First-principles data

RPBE//rev-vdW-DF2 gives the surface dissociation step C2H4(ad) → 2 CH2(ad) on ruthenium(0001) (remark: not checked against measurements) a reaction energy E_rxn, non-interacting separate adsorbates of -0.01 eV.

transition-state theory with Eckart tunneling on ωB97M-V//ωB97X-D3(BJ) (ωB97X-V for some structures) predicts that the oxidative addition Mo(CO)5(g) + SiH2Cl2(g) → MoH(SiHCl2)(CO)5(g) (remark: this method missed its lab check on rates; in ωB97M-V at 300 °C it's limited by collisions, so only an upper bound; overstated, as the saddle lies below the reactants; may be far slower at low pressure; another path may be far faster) has a log₁₀ of the second-order rate constant (cm³ molecule⁻¹ s⁻¹) in the infinite-pressure limit at 100 °C of -9.6, a log₁₀ of the second-order rate constant (cm³ molecule⁻¹ s⁻¹) in the infinite-pressure limit at 200 °C of -9.5, a log₁₀ of the second-order rate constant (cm³ molecule⁻¹ s⁻¹) in the infinite-pressure limit at 300 °C of -9.5 and a log₁₀ of the second-order rate constant (cm³ molecule⁻¹ s⁻¹) in the infinite-pressure limit at 400 °C of -9.7.

rev-vdW-DF2//r2SCAN+rVV10 predicts that the etch step (*Si)3Si• + HCl(g) → (*Si)3SiCl + H(g) (the dangling bond taking Cl from HCl) on Si(111) surface with each topmost Si atom bonded to one H atom (1.15 nm² surface cell) (remark: not checked against measurements) has an adsorption energy of the pre-reaction complex (negative if exothermic) of -0.23 eV, a reaction energy ΔEr (free reactants → free products) of 0.37 eV, an energy of reaction from infinitely separated reactants to surface-bound products prior to desorption of 0.34 eV and an E_des of the gaseous product of 0.03 eV.

scalar-relativistic r2SCAN predicts that the isolated neutral H–Si diatomic system (putative electronic ground state) has an energy spacing of the two most stable electronic configurations identified at an interatomic distance of 0.4 Å of 0.91 eV, an energy spacing of the two most stable electronic configurations identified at an interatomic distance of 0.45 Å of 0.59 eV, an energy spacing of the two most stable electronic configurations identified at an interatomic distance of 0.5 Å of 0.27 eV, an energy spacing of the two most stable electronic configurations identified at an interatomic distance of 0.6 Å of 0.23 eV, an energy spacing of the two most stable electronic configurations identified at an interatomic distance of 0.7 Å of 0.54 eV and an energy spacing of the two most stable electronic configurations identified at an interatomic distance of 0.8 Å of 0.74 eV.